* orthorhombic Si2ON2 (space group Cmc21), Pt_Si: r²SCAN (remark: the spin is unsure) local moment on the Pt atom (charge +1, in its PAW sphere) 0.38 μB, local moment on the Pt atom (charge -1, in its PAW sphere) 0.54 μB, local moment on the Pt atom (charge -3, in its PAW sphere) 0.50 μB
* α-Al2O3 (space group R-3c), Pt_Al: r²SCAN (remark: the spin is unsure) local moment on the Pt atom (charge 0, in its PAW sphere) 0.60 μB, local moment on the Pt atom (charge -1, in its PAW sphere) 1.33 μB